formula	system	functional	remark	initial-state part of the C 1s shift (relative to C bonded to 3 H and Al in gaseous AlMe2(OiPr)) [eV]
bare Si(100) slab with p(2×2) dimer buckling	C atom (bonded to 3 H and Al; one of 2 alike) of intact adsorbed AlMe2(OiPr), areal coverage of 0.85 per square nanometer	r²SCAN ΔSCF on r²SCAN+rVV10 geometries	not checked against measurements; at best metastable, as a reacted form is lower	0.26